{"compound": "reaction Co(Me-amd)2* + H* → Co(Me-amd)* + HMe-amd* on Si-terminated CoSi2(111)", "system": "HMe-amd: N,N'-dimethylacetamidine, Me-amd: N,N'-dimethylacetamidinate", "method": "RPBE//rev-vdW-DF2", "energy barrier measured from the isolated adsorbed reactants [eV]": 0.77}